Calculated properties

When Ti5Pt6Al [Cmmm] is calculated with DFT-r2SCAN, the volume magnetization μ0M is 0.048 T and the spin polarization ratio at the Fermi level is 2 %. We ran DFT-r2SCAN on Mg12Zn6Ga [R-3] and found that its ratio of absorption cross-section to particle volume for a small sphere suspended in water at wavelengths of 400 to 700 nm is 5.1 μm²/μm³ and its ratio of absorption cross-section to particle volume for a small sphere suspended in water at wavelengths of 700 to 1350 nm is 1.5 μm²/μm³. We ran DFT-r2SCAN on ordered TaW0.8Mo0.2 [P4/mmm] and found that its shear modulus is 72.5 GPa, its Young's modulus of elasticity is 199 GPa, its Poisson's ratio is 0.37, its crystal density is 17.2 g/cc, its bulk modulus of elasticity is 253 GPa and its universal elastic anisotropy index is 0.16. We ran DFT-r2SCAN on Mg2Ir12Si7 [P-6] and found that its density of states at the Fermi level with spin-orbit coupling is 0.27 per eV per atom and its cohesive energy per atom with spin-orbit coupling (SOC) is 5.98 eV atom⁻¹. We ran DFT-r2SCAN on Mn4Pt15Al [P4/mmm] and found that its density of states at the Fermi level is 0.74 per eV per atom. When CsTlSiS3 [P-1] is calculated with r2SCAN+rVV10, the conduction-band density-of-states effective mass is 1.8 m0, the effective density of states at the conduction band edge at room temperature is 6.1e+19 cm⁻³, the spacing of the two lowest CBs is 0.79 eV, the hole effective mass mh* is 1.4 m0, the m*_DOS,h is 1.4 m0 and the Nv at room temperature is 4.2e+19 cm⁻³. When Rb2ThPuS4 [P2/m] is calculated with r2SCAN+rVV10, the volume per atom is 28.7 Å^3/atom. We ran DFT-r2SCAN on Ti2TaGe2 [P4/mbm] and found that its stiffness coefficient c11 is 317 GPa, its stiffness coefficient c12 is 111 GPa, its stiffness coefficient c13 is 107 GPa, its stiffness coefficient c33 is 213 GPa, its stiffness coefficient c44 is 111 GPa and its stiffness coefficient c66 is 102 GPa. We ran DFT-r2SCAN on MgRh3Al2 [P4/mmm] and found that its unsigned quadrupole coupling constant (QCC) of Al is 0.568 MHz and its highest nuclear quadrupole resonance frequency of aluminum is 0.170 MHz. We ran r2SCAN+U shifted to the HSE06 gap on Li6CoBr8 [Fm-3m] and found that its photon energy at which the direct absorption coefficient reaches 10 μm⁻¹ is 4.86 eV, its direct absorption coefficient at 589 nm is 0.00 per μm and its maximum theoretical PV efficiency for a 0.5-micrometer-thick absorber (direct absorption only) is 0.0 %. When BaMgAgBi2 [I-4m2] is calculated with r2SCAN+rVV10, the unscreened plasma frequency is 3.34 eV, the square root of the mean-square Fermi velocity is 5.79 ×10⁵ m/s, the ρ0 × λ is 27.3 ×10⁻¹⁶ Ω m², the lowest plasma frequency ωp is 2.83 eV, the maximum plasma energy ħω_p is 4.18 eV and the resistivity–mean free path product along the best axis is 19.6 ×10⁻¹⁶ Ω m². We ran DFT-r2SCAN on Sc3GaN [Pm-3m] and found that its interband ε2 averaged over 800–2500 nm is 4.5. We ran DFT-HSE06 on NiAu2(NH3)2(CN)4 [C2/c] and found that its computed energy band gap is 2.20 eV. We ran r2SCAN+rVV10 on Ce2H2IBr3 [P3m1] and found that its E_form is -1.66 eV atom⁻¹. When Sc2GaSn [P21/m] is calculated with DFT-r2SCAN, the shortest Ga–Sn bond length is 2.73 Å and the shortest Sc–Ga bond length is 2.83 Å. When Li4Ni3SnO8 [C2/m] is calculated with r2SCAN+U shifted to the HSE06 gap, the n(589 nm) at 23° from c is 2.52, the b-axis refractive index at 589 nm is 2.73 and the refractive index at 589 nm in a direction 13° from the a axis is 2.91. When NaCaBiBr6 [P-31c] is calculated with r2SCAN+rVV10, the effective mass of electrons is 2.50 m0. We ran DFT-r2SCAN on La2YPt9 [R-3m] and found that its volume per atom is 19.0 Å^3/atom. We ran DFT-r2SCAN on AlTiNbO6 [P42nm] and found that its r2SCAN-calculated gap in the absence of spin-orbit effects is 2.36 eV. We ran r2SCAN+rVV10 on Ba6TeS4 [Cmcm] and found that its bulk modulus B is 37 GPa. We ran DFT-r2SCAN on Rb4AmO4 [C2/m] and found that its oxygen 2p occupation number per atom is 5.0 and its occupied O 2p band center relative to the Fermi level is -2.72 eV. We ran DFT-HSE06 on Cs2YbCuCl6 [Fm-3m] and found that its computed minimum direct band gap is 1.24 eV. We ran r2SCAN+rVV10 shifted to the HSE06 gap on C8H20Br2CoN4O4 [P21/c] and found that its refractive index at 589 nm in a direction 38° from the a axis is 1.57, its b-axis refractive index at 589 nm is 1.58 and its n(589 nm) at 38° from c is 1.73. We ran r2SCAN+rVV10 on C3H10Cl2N2 [P21/c] and found that its shortest H–N bond length is 1.03 Å, its shortest C–H bond length is 1.09 Å, its N–N nearest-neighbor distance is 1.45 Å, its shortest C–Cl bond length is 1.77 Å and its shortest H–Cl bond length is 2.18 Å. We ran DFT-r2SCAN on tetragonal LiInO2 and found that its E(VB) − E(VB−1) is 0.00 eV. We ran DFT-r2SCAN on La7Ru3 [Pnma] and found that its stiffness coefficient c11 is 70.6 GPa, its stiffness coefficient c12 is 23.6 GPa, its stiffness coefficient c13 is 33.9 GPa, its stiffness coefficient c22 is 58.1 GPa, its stiffness coefficient c23 is 28.2 GPa and its stiffness coefficient c33 is 62.3 GPa. When VWRh6 [P4/mmm] is calculated with DFT-r2SCAN, the unscreened plasma frequency is 5.37 eV, the square root of the mean-square Fermi velocity is 5.34 ×10⁵ m/s, the ρ0 × λ is 9.69 ×10⁻¹⁶ Ω m², the lowest plasma frequency ωp is 5.14 eV, the maximum plasma energy ħω_p is 5.49 eV and the resistivity–mean free path product along the best axis is 9.33 ×10⁻¹⁶ Ω m². When TiFePd4 [Cmmm] is calculated with DFT-r2SCAN (remark: metallic, and in good metals electrons carry most of the heat), the bulk/shear modulus ratio is 2.69, the longitudinal speed of sound is 5.06 km s⁻¹, the sound velocity vT (shear mode) is 2.52 km s⁻¹, the average sound velocity is 2.83 km s⁻¹, the Debye temp. is 345 K and the κ_min is 0.94 W/(m·K). We ran DFT-r2SCAN on CeNiP2 [I-4m2] and found that its mean Bader atomic volume of cerium is 18.3 Å3, its mean Bader atomic volume of nickel is 12.1 Å3 and its mean Bader atomic volume of phosphorus is 19.0 Å3. We ran DFT-r2SCAN on Gd5Ru19P12 [P-62m] and found that its shortest Ru–P bond length is 2.26 Å, its shortest Gd–P bond length is 2.98 Å and its shortest Gd–Ru bond length is 3.03 Å. We ran r2SCAN+rVV10 on C11H9F3N4O7S [P-1] and found that its average partial charge on carbon by Bader partitioning is 0.47 e, its average partial charge on hydrogen by Bader partitioning is 0.15 e, its average partial charge on oxygen by Bader partitioning is -0.87 e, its average partial charge on nitrogen by Bader partitioning is -0.48 e, its average partial charge on sulfur by Bader partitioning is 3.53 e and its average partial charge on fluorine by Bader partitioning is -0.68 e. When Na3UPu2S6 [C2/m] is calculated with DFT-r2SCAN, the volume per atom is 23.9 Å^3/atom.